DFT results

AuRbTe (space group Cmcm, #63) by r2SCAN+rVV10 -> density 5.82 g/cm³, cohesive energy 3.10 eV/atom
Sr3BaH4I4 (space group Pmm2, #25) by r2SCAN+rVV10 -> formation energy -1.40 eV/atom
SnHgF6 (space group R-3, #148) by r2SCAN (remark: without LO-TO splitting) -> highest zone-center phonon 589 cm-1
Ag2PdY2La (space group P4/mmm, #123) by PBEsol -> calculated band gap 0.00 eV
GaAuMg2 (space group Fm-3m, #225) by r2SCAN, from the optical spectrum -> plasma energy of the free electrons 8.85 eV
Cu3HoCl6 (space group P31m, #157) by r2SCAN -> largest coupling of a longitudinal thickness vibration 8.4 %, largest longitudinal piezoelectric stress coefficient 0.28 C/m², largest transverse coefficient e31,f of a clamped film 0.36 C/m², hydrostatic piezoelectric coefficient 8.8 pC/N, least principal strain coefficient in a field along the polar axis 2.5 pC/N
Lu2CaPo4 (space group P2/m, #10) by r2SCAN+rVV10 -> density-of-states mass of the electrons 0.55 mₑ, electron mass in the lightest direction 0.22 mₑ, electron mass in the heaviest direction 2.59 mₑ, electrons' distance to the next band at their edge 1.35 eV, density-of-states mass of the holes 0.48 mₑ, hole mass in the lightest direction 0.26 mₑ
D022 Al3Nb by r2SCAN -> formation energy -0.48 eV/atom